Simulation summary

1. ScBi3O6 (space group P2_1/c, no. 14): DFT (PBEsol) (remark: without LO-TO splitting) highest phonon wavenumber at q = 0 (without LO–TO splitting) 548 1/cm
2. BaNi2Si (space group P6_3/mmc, no. 194): SevenNet-l3i5 (machine-learned potential) (remark: without LO-TO splitting) highest phonon wavenumber at q = 0 (without LO–TO splitting) 368 1/cm
3. InCu3O2 (space group Cmce, no. 64): DFT (PBEsol) (remark: without LO-TO splitting) highest phonon wavenumber at q = 0 (without LO–TO splitting) 630 1/cm
4. Sc3CuAl2 (space group P4/mmm, no. 123): DFT (PBEsol) (remark: without LO-TO splitting) highest phonon wavenumber at q = 0 (without LO–TO splitting) 291 1/cm
5. CaAg2Ga (space group Pnma, no. 62): MACE-MPA-0 (machine-learned potential) (remark: without LO-TO splitting) highest phonon wavenumber at q = 0 (without LO–TO splitting) 181 1/cm
6. WInO4 (space group Cmmm): SevenNet-0 (machine-learned potential) (remark: doubtful: it relaxed to a cell whose proportions differ from the given one's by over 8%; without LO-TO splitting) highest phonon wavenumber at q = 0 (without LO–TO splitting) 790 1/cm
7. sodium tin bromide (NaSnBr3) (space group Cmc2_1, no. 36): rVV10 (remark: without LO-TO splitting) highest phonon wavenumber at q = 0 (without LO–TO splitting) 181 1/cm
8. FeCo4Ni8 (space group C2/m, no. 12): EAM (force field) (remark: without LO-TO splitting) highest phonon wavenumber at q = 0 (without LO–TO splitting) 309 1/cm